First-principles data

At the DFT-r2SCAN level, an In atom (with a share of the trapped electrons; neighbours O at 2.12, 2.13, 2.27 and 2.38 Å; nearest metal Ga at 2.76 Å; 1.62 Å from the defect) at an O vacancy (charge 0; the missing O was bonded to 2 In and 1 Ga; nearest metals In at 1.6 Å, Ga at 1.7 Å, In at 2.2 Å, In at 3.1 Å and Zn at 3.5 Å) in amorphous 3:1:1 indium-gallium-zinc oxide (remark: not checked against measurements; a learned potential made the glass; with the core hole its sign may differ) shows an In 1s binding energy shift without final-state effects, relative to the In average in the defect-free film of 0.39 eV and an initial-state ΔBE(In 1s) vs. the same atom without the defect of 0.47 eV.
At the DFT-r2SCAN level, an In atom (bonded to 6 O; to 7 O without the defect; 2.38 Å from the defect) at an O vacancy (charge 0; the missing O was bonded to 2 In and 2 Ga; nearest metals Ga at 1.6 Å, In at 2.1 Å, Ga at 2.2 Å, In at 2.4 Å and Ga at 3.4 Å) in amorphous ternary oxide containing indium and gallium in a mole ratio of 2 to 1 (remark: not checked against measurements; a learned potential made the glass; the structure isn't a minimum in HSE06; with the core hole its sign may differ) shows an In 1s binding energy shift without final-state effects, relative to the In average in the defect-free film of 0.50 eV and an initial-state ΔBE(In 1s) vs. the same atom without the defect of 0.23 eV.
According to DFT-r2SCAN, an In atom (bonded to 5 O; 3.99 Å from the defect) at interstitial H (charge +1; as a hydroxyl; nearest metals Zn at 2.4 Å, In at 2.5 Å, In at 2.6 Å, In at 2.7 Å and Zn at 2.8 Å) in amorphous In-Zn oxide (In:Zn = 2:1) (remark: not checked against measurements; a learned potential made the glass; without the cell's charged background, about 0.2 eV higher per unit of positive charge; with the core hole its sign may differ) has an In 1s binding energy shift without final-state effects, relative to the In average in the defect-free film of -0.22 eV and an initial-state ΔBE(In 1s) vs. the same atom without the defect of 0.04 eV.
At the DFT-r2SCAN level, an In atom (bonded to 7 O; to 6 O without the defect; 3.76 Å from the defect) at an O vacancy (charge 0; the missing O was bonded to 2 In and 2 Ga; nearest metals Ga at 1.5 Å, Ga at 1.7 Å, In at 2.5 Å, In at 2.7 Å and In at 3.6 Å) in amorphous ternary oxide containing indium and gallium in a mole ratio of 3 to 1 (remark: not checked against measurements; a learned potential made the glass; with the core hole its sign may differ) shows an In 1s binding energy shift without final-state effects, relative to the In average in the defect-free film of 0.35 eV and an initial-state ΔBE(In 1s) vs. the same atom without the defect of 0.03 eV.